DFT results

Q: What does GGA-PBEsol give for the (010) face of Cd2BeSSe2 (Imm2, No. 44) (18.4-Å-thick slab) (remark: doubtful: it includes the strain energy of another functional's geometry)?
A: The E_surf is 0.39 J m⁻².

Q: What does r²SCAN give for the (010) face of AlGaN2 (Pmc21, No. 26) (11.0-Å-thick slab) (remark: doubtful: it includes the strain energy of another functional's geometry)?
A: The E_surf is 1.87 J m⁻².